Cu3Te2 [P4mm, no. 99], +4.5% isotropic strain within the (001) plane / RPBE / near-Fermi-level density of states (DOS, window half-width ≈ 0.2 eV) 0.468 states/eV per atom
Zr3CN2 [P-3m1, no. 164], +1.5% isotropic strain within the (11-20) plane / rev-vdW-DF2 / near-Fermi-level density of states (DOS, window half-width ≈ 0.2 eV) 0.317 states/eV per atom
SnSi3C2Ge2 [Pm, no. 6] / r2SCAN (remark: doubtful: the k-mesh, or the interpolation on it, may be too coarse) / near-Fermi-level density of states (DOS, window half-width ≈ 0.2 eV) 0.209 states/eV per atom
Mn2Zr [Fd-3m, no. 227] / r2SCAN (remark: doubtful) / near-Fermi-level density of states (DOS, window half-width ≈ 0.2 eV) 0.790 states/eV per atom / spin polarization near the Fermi level -22.07 % / largest on-site spin moment 3.074 Bohr magnetons
RuPt [R-3m] / PBEsol / near-Fermi-level density of states (DOS, window half-width ≈ 0.2 eV) 1.386 states/eV per atom / mean Fermi velocity ⟨v_F⟩ 4.417 10⁵ m/s
Sn2CTe2 [I4/mmm, no. 139] / rev-vdW-DF2 / near-Fermi-level density of states (DOS, window half-width ≈ 0.2 eV) 0.385 states/eV per atom
Sb2S3 [Immm] / r2SCAN / near-Fermi-level density of states (DOS, window half-width ≈ 0.2 eV) 0.533 states/eV per atom
Ti2Zr2HfN5 [R-3m, no. 166] / rSCAN / near-Fermi-level density of states (DOS, window half-width ≈ 0.2 eV) 0.367 states/eV per atom
ZrMoN2 [R-3m] / r2SCAN / near-Fermi-level density of states (DOS, window half-width ≈ 0.2 eV) 0.515 states/eV per atom / mean Fermi velocity ⟨v_F⟩ 4.822 10⁵ m/s
siderite (iron(II) carbonate), at the lattice parameters of MnCO3 / PBE / near-Fermi-level density of states (DOS, window half-width ≈ 0.2 eV) 1.086 states/eV per atom / largest on-site spin moment 3.764 Bohr magnetons; vs measured: unstrained FeCO3 (calcite type, R-3c): ordered moment 5 μB (for Fe, neutron diffraction)
MoTaS2Se2 [P3m1, no. 156], -3% isotropic strain within the (0001) plane / LDA / near-Fermi-level density of states (DOS, window half-width ≈ 0.2 eV) 0.450 states/eV per atom
In2Au3Pd2Ge3 [P2/m, no. 10], at the lattice parameters of Pd2Au3In2Sn3 / PBE / near-Fermi-level density of states (DOS, window half-width ≈ 0.2 eV) 0.367 states/eV per atom
MnFe2Co [P-6m2] / PBE (remark: doubtful) / near-Fermi-level density of states (DOS, window half-width ≈ 0.2 eV) 1.155 states/eV per atom / mean Fermi velocity ⟨v_F⟩ 3.040 10⁵ m/s / spin polarization near the Fermi level -13.67 % / largest on-site spin moment 1.332 Bohr magnetons / free-carrier plasma energy averaged over all directions 5.574 eV / intraband plasma energy for polarisation parallel to the basal plane 5.753 eV
WNbS2Se2, two-dimensional (2D) nanosheet, both in-plane lattice constants changed by -1.6% / PBE / near-Fermi-level density of states (DOS, window half-width ≈ 0.2 eV) 0.567 states/eV per atom / strain energy E_s 8.069 meV per atom / average in-plane stress σ_2D (+ tensile, − compressive) -2.349 N/m
Te (tellurium) [Pm-3m, no. 221] / PBE+D3(BJ) / near-Fermi-level density of states (DOS, window half-width ≈ 0.2 eV) 0.562 states/eV per atom / mean Fermi velocity ⟨v_F⟩ 15.59 10⁵ m/s
NbZrC [P2/m, no. 10] / LDA / near-Fermi-level density of states (DOS, window half-width ≈ 0.2 eV) 0.647 states/eV per atom
FeCdMg2O4 [P4/mmm, no. 123], P = 2.5 GPa / PBE / near-Fermi-level density of states (DOS, window half-width ≈ 0.2 eV) 0.377 states/eV per atom / spin polarization near the Fermi level -70.29 % / largest on-site spin moment 2.622 Bohr magnetons
CaGaAl2As [P3m1], -2% uniaxial strain along [0001] / PW91 / near-Fermi-level density of states (DOS, window half-width ≈ 0.2 eV) 0.216 states/eV per atom / strain energy E_s 2.191 meV per atom / σ (uniaxial, tension positive) -1.469 GPa
KNaCo4Se4 [C2/m], +1.5% biaxial strain in the (001) plane / PBEsol / near-Fermi-level density of states (DOS, window half-width ≈ 0.2 eV) 0.800 states/eV per atom / spin polarization near the Fermi level 29.67 % / largest on-site spin moment 0.968 Bohr magnetons
WPCl [P-6m2, no. 187], P = 2 GPa / LDA / near-Fermi-level density of states (DOS, window half-width ≈ 0.2 eV) 0.626 states/eV per atom
rock-salt tin monophosphide [Fm-3m, no. 225] / LDA / near-Fermi-level density of states (DOS, window half-width ≈ 0.2 eV) 0.322 states/eV per atom / mean Fermi velocity ⟨v_F⟩ 13.97 10⁵ m/s
Nb2Zr2HfN5 [R3m, no. 160], -1.6% isotropic strain within the (0001) plane / optB86b-vdW / near-Fermi-level density of states (DOS, window half-width ≈ 0.2 eV) 0.339 states/eV per atom
MgGe2TiTe5 [P3m1, no. 156] / LAK / near-Fermi-level density of states (DOS, window half-width ≈ 0.2 eV) 0.318 states/eV per atom / spin polarization near the Fermi level 54.46 % / largest on-site spin moment 0.366 Bohr magnetons
TaCrTe4 [P2/m, no. 10] / LDA / near-Fermi-level density of states (DOS, window half-width ≈ 0.2 eV) 0.454 states/eV per atom / spin polarization near the Fermi level -3.24 % / largest on-site spin moment 2.470 Bohr magnetons